crystal; space group; case; theory; remark; result
monoclinic HfO2; -; Lu_Hf–Li_i; hybrid DFT (HSE06); -; "E(0/+1) - E_VBM 0.26 eV; E_CBM - E(0/+1) 5.43 eV"
Ga3InO6; P-1; point defect N_O, 2i site at (0.46, 0.35, 0.93); r2SCAN with HSE06 band edges; -; "unpaired electron count at charge +1 2; unpaired electron count at charge 0 1; unpaired electron count at charge -1 0.00"
In7AlAs8; F-43m; C on As's site, site 16e at 0.88 0.88 0.88; r2SCAN+rVV10 with HSE06 band edges; -; "E(−1/0) - E_VBM 0.04 eV; E_CBM - E(−1/0) 0.66 eV"
BrLuMoO4(01-1) surface; P-1; outermost layer O, subsurface Br and Lu; DFT (r2SCAN); -; surface energy σ 0.45 J/m2
Y2SiO5; P21/c; Cl on O's site, site 4e at 0.11 0.12 0.94; r2SCAN with HSE06 band edges; further charges may be stable; "zero-phonon line energy E_ZPL for capture of a hole by the defect with charge 0 5.52 eV; Franck–Condon shift for hole capture at charge 0 1.12 eV; average phonon energy for hole capture in charge state 0 56 meV; HR factor S, lower limit (h⁺ capture, charge state 0) 19.9; classical barrier ΔEb for non-radiative hole capture in the 0 charge state 4.31 eV; luminescence peak if a centre of charge 0 captures a hole radiatively 4.40 eV"
TmAcWO6; P312; interstitial H; r2SCAN with HSE06 band edges; -; "zero-phonon line energy E_ZPL for capture of a hole by the defect with charge 0 3.58 eV; Franck–Condon shift for hole capture at charge 0 1.05 eV; average phonon energy for hole capture in charge state 0 75 meV; HR factor S, lower limit (h⁺ capture, charge state 0) 14.0; classical barrier ΔEb for non-radiative hole capture in the 0 charge state 1.53 eV; luminescence peak if a centre of charge 0 captures a hole radiatively 2.53 eV"
GeTa3; I-4; interchange of one Ge atom and one Ta atom, charge: 0; DFT (r2SCAN); -; energy required to interchange two atoms on nearby lattice sites 2.92 eV
Cu2GaAlTe4; I-42m; (103) surface, ending in half a plane of Cu over Te and Al, from the bulk band edges; hybrid DFT (HSE06); -; E_vac − E_VBM 5.11 eV